Simulation summary

With r2SCAN, we obtain for CoPd (P-6m2) (+0.75% uniaxial strain along [0001]) a near-Fermi-level density of states (DOS, window half-width ≈ 0.2 eV) of 0.948 states/eV per atom, a mean magnitude of the group velocity on the Fermi surface of 3.637 10⁵ m/s, a spin polarization ratio near the Fermi energy of -73.61 %, a maximum site-projected spin moment of 2.115 μB, a strain energy of 0.652 meV per atom and an applied uniaxial stress (σ > 0 for tension) of 2.072 GPa. Experimentally, unstrained CoPd (phase not stated) has an ordered moment of 2 μB (for Co, neutron diffraction).